Task: estimate the Meep, on r2SCAN with the gap of HSE06 result for LaAg2O4 (C2/c, no. 15).
Answer: wire-grid extinction ratio at 365 nm 12.1 dB and wire-grid transmittance at 365 nm 78 %

Q: What does Meep, on r2SCAN+U give for LiNi2O4 (I41/amd)?
A: The wire-grid extinction ratio at 365 nm is 19.0 dB and the wire-grid transmittance at 365 nm is 68 %.

Q: What does Meep, on r2SCAN with the gap of HSE06 give for wurtzite GaSb (P63mc)?
A: The wire-grid extinction ratio at 365 nm is 52.0 dB and the wire-grid transmittance at 365 nm is 53 %.

Task: estimate the Meep, on r2SCAN result for SrRh2Si2 (I4/mmm, no. 139).
Answer: wire-grid extinction ratio at 365 nm 25.3 dB and wire-grid transmittance at 365 nm 66 %

Q: What does Meep, on r2SCAN give for BiPtO (P4/nmm, no. 129)?
A: The wire-grid extinction ratio at 365 nm is 30.1 dB and the wire-grid transmittance at 365 nm is 66 %.

Task: estimate the Meep, on r2SCAN+U with the gap of HSE06 result for vanadium(IV) oxide(M).
Answer: wire-grid extinction ratio at 365 nm 7.3 dB and wire-grid transmittance at 365 nm 84 %

Task: estimate the Meep, on r2SCAN result for Sc4Hf2Tc3Al3 (P-3m1, no. 164).
Answer: wire-grid extinction ratio at 365 nm 41.7 dB and wire-grid transmittance at 365 nm 63 %

Q: What does an index that was given by hand give for ordered CdSb0.5As1.5 (C2, no. 5) (gap: HSE06, wavelength: 365, period: 100, width: 30, height: 150) (remark: a lower bound, with an index that was given by hand)?
A: The wire-grid extinction ratio at 365 nm is 67.6 dB.

Q: What does Meep, on r2SCAN with the gap of HSE06 give for BiIrSe (P213, no. 198)?
A: The wire-grid extinction ratio at 365 nm is 46.1 dB and the wire-grid transmittance at 365 nm is 61 %.

Q: What does Meep, on r2SCAN+U with the gap of VASP's G0W0@r2SCAN give for LiCuO2 (R-3m) (gap: G0W0, wavelength: 365, period: 100, width: 30, height: 150)?
A: The wire-grid extinction ratio at 365 nm is 26.8 dB and the wire-grid transmittance at 365 nm is 66 %.

Task: estimate the Meep, on r2SCAN with the gap of HSE06 result for half-Heusler ZrRhSb.
Answer: wire-grid extinction ratio at 365 nm 48.1 dB and wire-grid transmittance at 365 nm 59 %

Task: estimate the Meep, on r2SCAN result for TaMo4N3 (P-6m2).
Answer: wire-grid extinction ratio at 365 nm 42.3 dB and wire-grid transmittance at 365 nm 62 %

Q: What does Meep, on r2SCAN give for Mg5Ag2Sb4 (I-4, no. 82) (gap: own, wavelength: 365, period: 100, width: 30, height: 150)?
A: The wire-grid extinction ratio at 365 nm is 50.0 dB and the wire-grid transmittance at 365 nm is 59 %.

Task: estimate the Meep, on r2SCAN result for Ru3OsGa4Al4 (C2, no. 5) (gap: own, wavelength: 365, period: 100, width: 30, height: 150).
Answer: wire-grid extinction ratio at 365 nm 39.3 dB and wire-grid transmittance at 365 nm 62 %

Task: estimate the Meep, on r2SCAN with the gap of HSE06 result for Bi2MgSnS5 (P3m1, no. 156).
Answer: wire-grid extinction ratio at 365 nm 46.2 dB and wire-grid transmittance at 365 nm 55 %

Task: estimate the Meep, on r2SCAN result for ReCoSi3 (Pbcn, no. 60).
Answer: wire-grid extinction ratio at 365 nm 42.7 dB and wire-grid transmittance at 365 nm 59 %

Q: What does Meep, on r2SCAN give for Ni5Zn3 (Cmmm)?
A: The wire-grid extinction ratio at 365 nm is 20.7 dB and the wire-grid transmittance at 365 nm is 64 %.

Q: What does Meep, on r2SCAN+U with the gap of HSE06 give for ordered Hf0.5Ti0.5O (Imm2, no. 44)?
A: The wire-grid extinction ratio at 365 nm is 31.6 dB and the wire-grid transmittance at 365 nm is 65 %.

Q: What does Meep, on r2SCAN give for HfRe2B (Cmcm, no. 63)?
A: The wire-grid extinction ratio at 365 nm is 44.5 dB and the wire-grid transmittance at 365 nm is 62 %.

Task: estimate the Meep, on r2SCAN result for Np3O8 (Pm) (gap: own, wavelength: 365, period: 100, width: 30, height: 150).
Answer: wire-grid extinction ratio at 365 nm 15.4 dB and wire-grid transmittance at 365 nm 72 %

Q: What does Meep, on r2SCAN give for HfTa7Ge8As7Se (P4mm)?
A: The wire-grid extinction ratio at 365 nm is 56.8 dB and the wire-grid transmittance at 365 nm is 59 %.

Task: estimate the Meep, on r2SCAN result for CuNi3O7 (P-1, no. 2) (gap: own, wavelength: 365, period: 100, width: 30, height: 150).
Answer: wire-grid extinction ratio at 365 nm 27.0 dB and wire-grid transmittance at 365 nm 66 %

Q: What does Meep, on r2SCAN+rVV10 with the gap of G0W0@r2SCAN give for ordered GeSb0.5As1.5 (Pbam, no. 55) (gap: G0W0, wavelength: 365, period: 100, width: 30, height: 150)?
A: The wire-grid extinction ratio at 365 nm is 62.2 dB and the wire-grid transmittance at 365 nm is 57 %.

Q: What does Meep, on r2SCAN give for Re3CoOs (Amm2, no. 38) (gap: HSE06, wavelength: 365, period: 100, width: 30, height: 150)?
A: The wire-grid extinction ratio at 365 nm is 44.8 dB and the wire-grid transmittance at 365 nm is 62 %.

Task: estimate the Meep, on r2SCAN result for MnCuSi2P4 (I-4, no. 82).
Answer: wire-grid extinction ratio at 365 nm 27.3 dB and wire-grid transmittance at 365 nm 66 %

Q: What does Meep, on r2SCAN give for Ca3LaGe4 (Imm2, no. 44)?
A: The wire-grid extinction ratio at 365 nm is 33.8 dB and the wire-grid transmittance at 365 nm is 65 %.

Task: estimate the Meep, on r2SCAN with the gap of HSE06 result for Ca3Mg2Al4Si4P2 (C2/m, no. 12) (gap: HSE06, wavelength: 365, period: 100, width: 30, height: 150) (remark: a lower bound).
Answer: wire-grid extinction ratio at 365 nm 67.6 dB

Q: What does Meep, on r2SCAN+rVV10 with the gap of HSE06 give for HgCdAs2P2 (Pc, no. 7)?
A: The wire-grid extinction ratio at 365 nm is 30.1 dB and the wire-grid transmittance at 365 nm is 65 %.

Q: What does Meep, on r2SCAN+rVV10 give for Ga8Bi3Sb5 (P1, no. 1) (remark: a lower bound)?
A: The wire-grid extinction ratio at 365 nm is 67.6 dB.

Task: estimate the Meep, on r2SCAN result for palladium diphosphide (Cmce, no. 64).
Answer: wire-grid extinction ratio at 365 nm 36.0 dB and wire-grid transmittance at 365 nm 64 %

Task: estimate the Meep, on r2SCAN+U result for titanium(II) oxide (P-6m2, no. 187).
Answer: wire-grid extinction ratio at 365 nm 27.3 dB and wire-grid transmittance at 365 nm 69 %

Task: estimate the Meep, on r2SCAN+rVV10 result for LiIn2GeSb (R3m).
Answer: wire-grid extinction ratio at 365 nm 47.8 dB and wire-grid transmittance at 365 nm 60 %